First-principles data

* otherwise H-covered Si(110), band of the bend of SiH bonded to three Si (the lower in wavenumber of 2 such; 2 modes per cell) at the reacting site after the step Si2H6(g) → SiH3* + SiH3* (at two bonded surface atoms (bare Ge and bare Ge)), 1.3 nm² cell: GGA-PBEsol (remark: not checked against measurements; the product may have lower forms; rough, from few k-points) IIR per cell (in-plane, x + y) 470 km/mol
* α-cristobalite SiO2(101) surface with 4.9 NH2/nm², band of the Si-N stretch of NH bonded to Hf and Si (mixed with the motion of the slab's own bonds; bend of NH bonded to Hf and Si; one mode per cell) at the reacting site after the step N-H* + Hf(NEtMe)4 → N-Hf(NEtMe)3* + HNEtMe, 1.6 nm² cell: GGA-PBEsol (remark: not checked against measurements; one of several forms of this termination; the product may have lower forms) infrared intensity per cell for polarization perpendicular to the surface 130 km/mol